HSE06 hybrid DFT gives the H(i)–Mg(Ga) complex in ZB gallium arsenide (charge -1, spin 1/2, about Cs symmetry, nucleus: As with 1 H at 1.71 Å, 3 Ga at 2.45 to 2.57 Å and 1 Mg at 2.58 Å, 1.71 Å from the atom with the most spin) (remark: this charge is never the stable one; not fully relaxed; the isotropic part lacks core polarization; in a test radical the isotropic part was over 25% off the all-electron value) a ⁷⁵As isotropic hfcc of 620 MHz and an axial hyperfine interaction parameter b for ⁷⁵As (where A∥ = a + 2b) of 28.2 MHz.